First-principles data

1. Y$_{5}$SnTe$_{4}$ (space group I4/m), neutral tellurium vacancy (V$_\text{Te}$), 30-atom cell, from the pure elements: PET-OMat-S (machine-learned potential) formation energy 3.39 eV
2. Y2RuF2 (space group I4/mmm), (100) surface, 7.0 Å film: PET-MAD-S 1.6 (machine-learned potential) γ$_{surf}$ 1.21 J m⁻²
3. Co2Si (space group Pnma), (110) surface, 5.8 Å film: r2SCAN (remark: doubtful: the average over energy may be far from the value at the Fermi level itself, and can even change the other way) D(E) averaged from about 0.2 eV below to about 0.2 eV above E$_{F}$ 0.483 states/eV per atom
4. (001) TaV$_{5}$W$_{6}$ surface (space group Immm), 6.5 Å film: PBEsol γ$_{surf}$ 3.36 J m⁻²
5. Al$_{5}$PAsSb$_{3}$ (space group Imm2): r2SCAN average electron effective mass 0.40 m₀
6. (11$\bar{2}$0) MgLa$_{2}$MnO$_{6}$ surface (space group R$\bar{3}$), 8.2 Å film: r2SCAN+rVV10 computed energy band gap 1.85 eV
7. Rh2PtCuAl8 (space group C222): PBEsol D(E) averaged from about 0.4 eV below to about 0.4 eV above E$_{F}$ 0.415 states/eV per atom
8. TaSiC2 (space group P-4m2), Zr substituting for Ta, 1 in 8: LDA D(E) averaged from about 0.4 eV below to about 0.4 eV above E$_{F}$ 0.276 states/eV per atom
9. Ba2LuWO6 (space group Fm-3m), Y substituting for Lu, 1 in 4: LDA D(E) averaged from about 0.4 eV below to about 0.4 eV above E$_{F}$ 0.289 states/eV per atom
10. HfMoO$_{4}$ (space group Cmmm): PBEsol D(E) averaged from about 0.4 eV below to about 0.4 eV above E$_{F}$ 0.366 states/eV per atom, electron spin polarization in an energy window around E$_{F}$ 92.12 %, highest spin moment of any atom 1.252 Bohr magnetons
11. TiSn$_{3}$S$_{4}$Te$_{4}$ (space group Cm), neutral sulfur vacancy (V$_\text{S}$) (site 3 of 3), 24-atom cell: r2SCAN (remark: doubtful: the cell, or its vacuum, may be too small for this result) max. displacement of host atoms 0.570 Å
12. Au$_{3}$Sb$_{2}$ (space group Pbam): MACE-MPA-0 (machine-learned potential) (remark: doubtful: it relaxed to a cell whose proportions differ from the given one's by over 8%) average volume per atom 25.9 Å^3/atom
13. Ba5AgZn4 (space group P4/mmm), (101) surface, 11.8 Å film: PBEsol γ$_{surf}$ 0.63 J m⁻²
14. MgZr2Pt2 (space group P4/mbm): vdW-DF2 D(E) averaged from about 0.4 eV below to about 0.4 eV above E$_{F}$ 0.659 states/eV per atom
15. PdNi5 (space group P-3m1), (10-10) surface, 8.8 Å film: MEAM (force field) γ$_{surf}$ 1.73 J m⁻²
16. Co$_{4}$SiGe (space group Pmn2$_{1}$): PBEsol net spin moment 0.18 μ_B/atom
17. La5Si3O (space group Fmmm), Sb substituting for Si (9-fold site), 1 in 12: HSE06 D(E) averaged from about 0.4 eV below to about 0.4 eV above E$_{F}$ 0.637 states/eV per atom
18. Sc$_{3}$Ni$_{2}$In$_{4}$ (space group P$\bar{6}$), neutral nickel vacancy (V$_\text{Ni}$) (9-fold site), 27-atom cell, from the pure elements: r2SCAN formation energy 1.55 eV
19. In$_{2}$Al$_{2}$P$_{3}$As (space group Fmm2), neutral arsenic-on-indium antisite defect (As$_\text{In}$), 32-atom cell: r2SCAN mean radial displacement of the defect's first coordination shell (positive outward) -0.001 Å, max. displacement of host atoms 0.054 Å
20. Cd$_{6}$S$_{5}$Se (space group P2/m), substitutional phosphorus impurity at the sulfur site (P$_\text{S}$) (site 3 of 3), 1 in 10: vdW-DF2 (remark: doubtful: it includes the strain energy of another functional's geometry) substitutional energy 2.29 eV
21. Mg$_{2}$Cu$_{3}$Ga (space group P6$_{3}$/mmc), substitutional tin impurity at the gallium site (Sn$_\text{Ga}$), 25% Sn: r2SCAN (remark: doubtful) D(E) averaged from about 0.4 eV below to about 0.4 eV above E$_{F}$ 0.269 states/eV per atom
22. Sc6Al2N (space group Fm-3m): PET-OMAD-S (machine-learned potential) polycrystalline longitudinal elastic wave velocity v$_{l}$ 6.742 km/s, transverse acoustic velocity v$_{T}$ in polycrystalline form 4.047 km/s, θ$_{D}$ from the mean sound velocity 500.3 K
23. CsMgInAs2 (space group C2/m): r2SCAN formation energy per atom -0.68 eV per atom
24. InAl$_{4}$N$_{5}$ (space group I$\bar{4}$): PBEsol (remark: without LO-TO splitting) maximum zone-center phonon frequency (no LO-TO splitting) 700 cm⁻¹